## β-Ge3N4 (P63/m), (0001) surface, 7.7 Å film
WC results
calculated electronic band gap: 0.8 eV

## SnPb3SeS3 (Pm-3m, No. 221)
DFT (LDA) results
remark: doubtful
speed of sound (longitudinal, polycrystalline): 3.823 km s⁻¹
polycrystalline transverse sound velocity: 2.156 km s⁻¹
Debye temperature (elastic): 244.8 K